formula	space group	case	method	DOS near EF (about ±0.2 eV) [states/eV per atom]
Ba3Al2Sn2	-	(100) film, about 11 Å thick, with In for the outermost Al	HISS	0.865
LaIr2GeSi	I4mm	(100) surface, 16.5 Å film	PBEsol	0.506
Ti6N5	C2/m	(1 1 0) slab, 12.8 Å thick layer	r2SCAN+D3(BJ)-ATM	0.486
Ca3InGa	-	(001) film, about 8 Å thick ({110} on the underlying tetragonal axes), with Ba for the outermost Ca	LDA	0.812